{"compound": "aqueous [TaO(OH)5]²⁻ ion", "system": "octahedral, S = 0", "method": "B3LYP-D4/C-PCM with 12 explicit outer waters", "average Ta=O bond length [angstrom]": 1.820, "mean Ta–O(hydroxo) distance [angstrom]": 2.071, "average number of hydrogen bonds donated to outer-sphere water molecules": 4, "average number of H-bonds accepted from outer-shell waters": 9.7}